Calculated properties

Ir(111)-(2×2) with 0.25 ML of O in fcc sites, surface Ir atom (bonded to O and 9 Ir, and to In of the adsorbate; 1.2 Å below the adsorbate-free surface's top heavy atom; one of 3 alike) beside intact adsorbed InCl3, θ = 0.98 nm⁻² / r2SCAN on r2SCAN+rVV10 geometries (remark: partly dissociated, with a bond stretched by over 18%) / Bader charge on Ir in the ground state 0.12 e / final-state Bader charge of Ir, including the core-hole charge -0.03 e
wolfram [Im-3m], Ir substituting for W at the unstable stacking fault for 1/2[11-1] slip on (112) / DFT (r2SCAN) / net atomic charge of Ir from Bader analysis, site nearest the fault plane -1.30 e / distance between iridium and its closest atom, for Ir on the site nearest the fault plane 2.64 Å / Q_Bader(Ir), far from the fault -1.32 e / Ir nearest-neighbour distance far from the fault plane 2.768 Å / ΔV_rel at a site remote from the fault plane -1.4 Å^3